Computed values

| compound | case | functional | remark | reaction enthalpy at 298 K [kJ/mol] |
|---|---|---|---|---|
| gas-phase reaction CH3NC(CH3)NCO → CH3NC(CH3)N + CO | - | ωB97M(2)//PBE0-D3(BJ) | not checked against measurements; a species has a lower, rearranged form | 311.6 |
| the gas-phase reaction Rh(hfac)(chd) + H2 → RhH(chd) + Hhfac | chd: 1,3-cyclohexadiene, hfac: hexafluoroacetylacetonato | CCSD(T)//PBE0-D3(BJ) | not checked against measurements | 210.5 |